{"formula": "aqueous Si–N bond cleavage in SiF3-N(SiH3)2 (Si3N4 cluster model) by H2O with the assistance of H2SO4", "case": "microsolvated by 3 additional H2O, c(preassociated etchant) = 1 mol/L, associative path", "xc": "ωB97M-V/C-PCM//B3LYP-D4", "remark": "this method missed its lab check", "Gibbs free energy of the reactant complex relative to the separated reactants at 25 °C [kJ/mol]": 27.7, "activation free energy ΔG‡ from the isolated reactants to TS1 at 25 °C (H transfer with formation of the Si-O bond) [kJ/mol]": 41.4, "relative free energy ΔG of the adduct IM1 at 25 °C (separated reactants taken as zero) [kJ/mol]": 51.2, "Gibbs energy ΔG of transition state 2 (transfer of hydrogen) relative to the infinitely separated reactants at 25 °C [kJ/mol]": 53.9, "relative free energy at 25 °C of the adduct formed as the second intermediate, with the sum of the isolated reactants set to zero [kJ/mol]": 22.8, "G_rel of the 3rd TS (Si-O bond-forming step, T = 25 °C, zero at separated reactants) [kJ/mol]": 42.9}
{"formula": "decomposition of adsorbed Ru(tmm)(CO)2 to adsorbed Ru(CO)2 and adsorbed trimethylenemethane on Ru(10-15)", "case": "tmm: trimethylenemethane", "xc": "rev-vdW-DF2", "remark": "the saddle is mainly another motion than the bond's breaking", "r(Ru···C) of the scissile bond in the transition structure [angstrom]": 2.97, "rigid-slab imaginary frequency at the first-order saddle point, given as a positive number [cm^-1]": 116, "transition-state net Bader charge of the adsorbate [e]": -1.14, "zero-point energy correction to the forward activation energy [eV]": -0.02}
{"formula": "the gas-phase reaction TeH(NMe2) → TeH + NMe2", "xc": "a collision-limit estimate on ωB97M(2)//PBE0-D3(BJ)", "remark": "not checked against measurements; spin-orbit coupling is treated only roughly", "maximum possible log10 k∞ at 200 °C, k∞ in s⁻¹": -1.2, "maximum possible log10 k∞ at 300 °C, k∞ in s⁻¹": 2.1, "maximum possible log10 k∞ at 400 °C, k∞ in s⁻¹": 4.4}
{"formula": "stepped Rh(211) with one Rh atom at a depth of 2.2 Å replaced by O", "case": "off-site relaxation of O", "xc": "r²SCAN+rVV10 on rescaled rev-vdW-DF2 geometries", "remark": "the same calculation in rev-vdW-DF2 missed its lab check on pure metals; the slab may have a lower magnetic state; metastable, as the impurity lies over 1 eV lower away from the site", "E_sub (O from H2O(g) − H2(g), Rh to Rh(s)) [eV]": 3.30, "segregation energy relative to the equivalent site 4.5 Å below the surface (negative if this site is favored) [eV]": -0.33}
{"formula": "polar orthorhombic ZrO2 (space group 29) with cation-site Ga at 6.25% and compensating O vacancies on 1.56% of the O sublattice", "case": "single-domain (001) epitaxial film at +1% in-plane biaxial strain, single Zr30Ga2O63 SQS, 1 ∥ long axis, 3 ∥ polarization defined relative to the fluorite phase", "xc": "r²SCAN+rVV10", "remark": "not checked against measurements", "elastic constant C44 [GPa]": 70, "elastic constant C55 [GPa]": 52, "elastic constant C66 [GPa]": 86}
{"formula": "chain-C6 adsorbed on Si-terminated Mo3Si(110)", "case": "chain-C6: a chain of bare carbon atoms", "xc": "rev-vdW-DF2", "total net Bader charge summed over the adsorbate atoms [e]": -4.88, "adsorption-induced work function change at a coverage of one adsorbate per 1.35 nm² [eV]": 0.10, "top harmonic vibrational frequency of the adsorbed species [cm^-1]": 1267}
{"formula": "gaseous LaS", "case": "name: lanthanum monosulfide", "xc": "B2GP-PLYP-D3(BJ)//ωB97X-D3(BJ)", "remark": "not checked against measurements", "vertical ionization potential [eV]": 5.62, "AIE [eV]": 5.59, "electron affinity at the fixed neutral geometry [eV]": 1.23, "AEA [eV]": 1.27, "vertical photodetachment energy of the anion [eV]": 1.28}
{"formula": "gas-phase reaction of W(CO)5 with CH4 giving the oxidative-addition product WH(CH3)(CO)5", "xc": "ωB97M-V//ωB97X-D3(BJ)", "remark": "this method missed its lab check on activation energies", "activation enthalpy ΔH‡ at 298 K for the singlet pathway from isolated reactants [kJ/mol]": 65.2}
{"formula": "SOCl2/c-TaN(100), clean surface, distorted", "case": "coverage 0.65 per nm², reacted: split into SO (on Ta) and 2 × Cl (on Ta), 2 S-Cl bonds opened", "xc": "rev-vdW-DF2", "remark": "the same calculation in r2SCAN+rVV10 missed its lab check; distant slab atoms move, so it may depend on the cell's size; the thin slab distorts; the surface is metastable, as it has a lower form", "reactive adsorption energy relative to the gas-phase molecule (negative = exothermic) [eV]": -7.44}
{"formula": "interstitial H near the interface of SiO2 on Si(001) under 1.5% biaxial tension", "case": "0.4 Å into the amorphous SiO2 from interface 1, bonded to 1 Si at charge +1, bonded to 1 H at charge -1, Fermi level at the VBM of Si, against H2 molecules", "xc": "r2SCAN", "remark": "one site in one model; includes a wider rearrangement of the stack; not checked against measurements", "ΔEf, charge state +1 [eV]": 0.11}
{"formula": "amorphous ternary oxide containing indium and zinc in a mole ratio of 1 to 1", "case": "O atom (bonded to 2 In and 2 Zn; 2.77 Å from the defect) at an O vacancy holding one H (charge -1; as H on metal; the missing O was bonded to 2 In and 1 Zn; nearest metals In at 1.6 Å, In at 1.8 Å, Zn at 2.3 Å, In at 3.2 Å and In at 3.3 Å)", "xc": "r2SCAN", "remark": "such values missed their lab check; a learned potential made the glass; the structure isn't a minimum in HSE06; it may ionize in a larger cell; metals trap two of the electrons, and in HSE06 such forms are almost never as stable as charge +1", "¹⁷O quadrupolar coupling constant C_Q [MHz]": 2.76, "η (EFG)": 0.53}
{"formula": "Mo(CO)5⁺ + H + 2e⁻ channel in electron ionization of gaseous MoH(CO)5", "xc": "PBE0-D3(BJ)//ωB97X-D3(BJ)", "remark": "not checked against measurements", "thermodynamic energy threshold E_thr at 0 K [eV]": 9.79}
{"formula": "elementary step SiH2OC(CH3)(CHC(CH3)(O))* → acac* + SiH2* over the Co/Si-terminated CoSi(100) slab", "case": "acac: acetylacetonate", "xc": "rev-vdW-DF2", "remark": "this method missed its lab check; further bonds break past the saddle", "energy barrier for the surface reaction from the adsorbed initial state [eV]": 1.16}
{"formula": "the gas-phase dissociation SiH2(NMe2)2 → SiH2(NMe2) + NMe2", "xc": "ωB97M-V//ωB97X-D3(BJ)", "remark": "not checked against measurements", "BDE(0 K) [eV]": 3.99}
{"formula": "o-HfO2 (Pca2₁, polar) with 1.56% of O sites vacant and uncompensated", "case": "(111) film at 0% biaxial strain, Hf32O63 cell, uniform polarization reversal through the tetragonal structure", "xc": "r²SCAN+rVV10", "mean displacement of the anion sublattice relative to the cation sublattice [angstrom]": 0.588, "path-averaged dynamical charge of the anion [e]": -1.95}
{"formula": "Al2BaGe2", "sg": "I4/mmm", "case": "cell and coordinates from the r²SCAN meta-GGA", "xc": "LAK + Boltzmann transport with a constant mean free path", "remark": "the same calculation in r2SCAN missed its lab check", "apparent carrier concentration from the magnitude of the mean Hall coefficient at 295 K [×10²² cm⁻³]": 0.454, "Hall mobility per nanometre of carrier mean free path (T = 295 K) [cm² V⁻¹ s⁻¹]": 2.53}
{"formula": "TiN", "sg": "Fm-3m", "case": "A step (close-packed, with a square microfacet) on the N-ended (111) surface, unreconstructed, one layer high, from the vicinal (335) surface with terraces 9.5 Å wide, lowest-energy edge termination in PBEsol at midway chemical potentials, whose least coordinated atom is N with 3 neighbours, with 0.33 fewer N atoms per period than the crystal and its terraces would have", "xc": "PBEsol", "remark": "such dipoles came out smaller than the few measured ones", "step dipole moment per repeat unit (positive when it reduces the work function) [D]": 1.007}
{"formula": "Cu substitution for Si at the (110) TB in MnP-type NiSi", "case": "one impurity atom per 0.68 nm²", "xc": "PBEsol", "remark": "not checked against measurements; the fracture surfaces are metastable", "Rice-Wang change in cleavage work per impurity atom (negative when embrittling), impurity at its minimum-energy site on either cleaved surface [eV]": 0.28}
{"formula": "isolated Ca⁰–As⁰ atom pair", "case": "lowest-energy state found, with respect to the isolated atoms", "xc": "scalar-relativistic Hartree-Fock", "remark": "not checked against measurements", "pair interaction energy at an interatomic distance of 0.5 Å [eV]": 1216.1, "pair interaction energy at an interatomic distance of 0.6 Å [eV]": 671.3, "pair interaction energy at an interatomic distance of 0.7 Å [eV]": 408.3, "pair interaction energy at an interatomic distance of 0.8 Å [eV]": 265.8, "pair interaction energy at an interatomic distance of 0.9 Å [eV]": 178.1, "pair interaction energy at an interatomic distance of 1 Å [eV]": 119.6}
{"formula": "alpha-quartz O2Si", "sg": "P3_221", "case": "carbon–tin complex (C_{Si}–Sn_{Si}), charge 0, C1 symmetry, local vibrational mode: the highest of 5, in a phonon gap", "xc": "r2SCAN", "remark": "the structure may be metastable in r2SCAN", "mode kinetic energy fraction on the defect C": 0.36, "fraction of the mode's kinetic energy on a nearby O atom (larger contribution of 2 such atoms)": 0.24, "kinetic energy distribution (KED) fraction for one silicon atom in the vicinity of the defect": 0.09, "squared amplitude of the normalized mass-weighted eigenvector on a nearby O atom (smaller value of 2 such atoms)": 0.07, "proportion of the vibrational mode's kinetic energy carried by an O neighbour 1.39 Å away from the C of the defect (greater share of 2 such neighbours)": 0.06, "fraction of the mode's kinetic energy on an O atom 1.39 Å from the defect's C (smaller fraction of 2 such atoms)": 0.05}
{"formula": "hydroxylated monoclinic HfO2(-111), with 2.3 terminal OH and 2.3 bridging OH per nm²", "case": "N atom (in C9H17HfN2O3; bonded to 2 C and Hf, and to Hf of the surface; one of 2 alike) of the adsorbed product of the step O-Hf(C5H5)(NMe2)2* + O3 → O-Hf(C5H5)(NMe2)(NMeCH2-OOOH)* (earlier: HfCp(NMe2)3 binds at O-H and loses NMe2 as HNMe2), coverage 0.76 per nm²", "xc": "HSE06 ΔSCF on r²SCAN+rVV10 geometries", "remark": "its lab check passed, but had no case like this; the product may have lower forms", "N 1s binding energy (referenced to the vacuum level of the adsorbate-free surface, calibrated to one measured line) [eV]": 403.27}
{"formula": "amorphous In-Ga-Zn-O (In:Ga:Zn = 1:3:6)", "case": "O atom (bonded to 4 Zn; 2.93 Å from the defect) at an O vacancy holding one H (charge -1; as H on metal; the missing O was bonded to 1 Ga and 2 Zn; nearest metals Ga at 1.5 Å, Zn at 1.7 Å, Zn at 1.8 Å, Zn at 2.7 Å and Ga at 3.3 Å)", "xc": "HSE06 on r²SCAN geometries", "remark": "such values missed their lab check; a learned potential made the glass; metals trap two of the electrons, and in HSE06 such forms are almost never as stable as charge +1", "¹⁷O quadrupolar coupling constant C_Q [MHz]": 2.46}
{"formula": "oxygen vacancy (V_O) close to the interface between amorphous SiO2 and amorphous InGaZnO4", "case": "6.3 Å into the amorphous InGaZnO4 from interface 2, total charge 0, reaction: the O vacancy + H2 → 2 H on its cations", "xc": "r2SCAN", "remark": "one path at one site in one model; the products have a lower arrangement; not checked against measurements", "reverse barrier [eV]": 0.73}
{"formula": "adsorbed atomic Cl on Al-terminated Al3Ti(110)", "xc": "detailed balance with unit sticking on optB88-vdW//rev-vdW-DF2", "remark": "the same calculation in rev-vdW-DF2 missed its lab check on binding energies", "desorption rate constant at 200 °C, log10(k/s⁻¹)": -24.9, "desorption rate constant at 300 °C, log10(k/s⁻¹)": -18.1, "desorption rate constant at 400 °C, log10(k/s⁻¹)": -13.4}
{"formula": "gas-phase reaction AlHMe2 + H2O → AlHMe(OH) + CH4", "xc": "transition-state theory on r²SCAN-D4//PBE0-D3(BJ)", "remark": "not checked against measurements; the reactants first form a complex; the barrier from the reactants' complex may be much higher", "lg(k′/s⁻¹) at 200 °C and 100 Pa coreactant partial pressure, pseudo-first-order": 5.6, "lg(k′/s⁻¹) at 300 °C and 100 Pa coreactant partial pressure, pseudo-first-order": 5.1, "lg(k′/s⁻¹) at 400 °C and 100 Pa coreactant partial pressure, pseudo-first-order": 4.7}
{"formula": "bare, unpassivated (0001) surface of the α polymorph of Al2O3", "case": "F atom (in C2H6FSi; bonded to Si, and to Al of the surface) of reacted SiMe3F (split into C2H6FSi (on Al and O) and CH3 (on Al)), surface coverage 0.73 nm⁻²", "xc": "r²SCAN+rVV10", "remark": "other products may be lower", "F–Si bond length [angstrom]": 1.74, "interatomic distance of the F-Al bond (adsorbate to substrate) [angstrom]": 1.84, "Δz above the uppermost heavy atom of the adsorbate-free surface [angstrom]": 1.9}
{"formula": "single Co adatom on a 1-ML pseudomorphic Ag overlayer on Pt(111)", "xc": "r²SCAN+rVV10", "remark": "not checked against measurements; the slab's magnetism may be an artefact; the added element's arrangement is assumed", "adatom migration barrier for hopping in the most favorable direction [eV]": 0.053}
{"formula": "oxygen vacancy in amorphous In–Ga–Zn–O (In:Ga:Zn = 1:4:1)", "case": "EF at the CBM, referenced to ½O2", "xc": "HISS", "remark": "a learned potential made the glass; not checked against measurements; some of its traps are shallow in r2SCAN, and may ionise in a larger cell", "site-to-site standard deviation of the formation energy in charge state 0 [eV]": 0.42}
{"formula": "amorphous In-Ga-Zn oxide (In:Ga:Zn = 2:1:3)", "case": "Zn atom (bonded to 4 O; 2.92 Å from the defect) at an O vacancy holding two H (charge +2; as one H on metal and a hydroxyl; the missing O was bonded to 1 In and 3 Zn; nearest metals Zn at 1.7 Å, Zn at 2.2 Å, Zn at 2.2 Å, In at 2.5 Å and Zn at 3.0 Å)", "xc": "r2SCAN", "remark": "such values missed their lab check; a learned potential made the glass", "nuclear quadrupole coupling constant C_Q of ⁶⁷Zn [MHz]": -17.7, "η (EFG)": 0.38}
{"formula": "Au single atom on pristine InSe monolayer, free-standing", "xc": "rev-vdW-DF2 on r²SCAN+rVV10 geometries", "remark": "the same calculation in r2SCAN+rVV10 missed its lab check; may not be converged", "saddle-point energy for passing through, measured from the free-atom limit [eV]": -0.55}
{"formula": "rutile O2Sn", "case": "scandium on the tin site (Sc_{Sn}), q = -1, defect density 1×10²⁰ cm⁻³, without phonon-carrier scattering, orientational average", "xc": "r²SCAN + T-matrix and Boltzmann transport", "remark": "this method missed its lab check on dopants that give free carriers; the defect's scattering is probably a little low", "decrease in the lattice contribution to the thermal conductivity at 300 K [%]": 11, "excess thermal resistivity at 300 K [m K/kW]": 2.6}
{"formula": "ALD surface step Al(CH3CH(CH2)CH3)I2* → AlI2* + CH3CH(CH2)CH3* on the Al/Sc-terminated Al3Sc(111) slab", "xc": "harmonic transition-state theory on optB88-vdW//rev-vdW-DF2", "remark": "the same calculation in rev-vdW-DF2 missed its lab check on barriers", "log10 of the forward rate constant in s⁻¹ at 200 °C": 0.4, "log10 of the forward rate constant in s⁻¹ at 300 °C": 2.5, "log10 of the forward rate constant in s⁻¹ at 400 °C": 4.0, "common logarithm of the rate constant of the back reaction in s⁻¹ per site, at 300 °C and unit coverages": 7.3, "log10 of the fraction of gas-phase collisions with the surface that lead to reaction at 300 °C": 0.0}